DFT results

When the reaction Ru(EtCp)2* → Ru(EtCp)* + (EtCp)* on Ru(0001) precovered with 5.0 O per nm² (lateral cell area: 1.59 nm²) is calculated with RPBE//rev-vdW-DF2 (remark: a lower path, on which other bonds change too, may exist; the path may rise further; only an estimate, as no saddle converged; the reactant is unbound in this method, so this means little), the activation energy (Ea) relative to the adsorbed reactant state is 2.06 eV.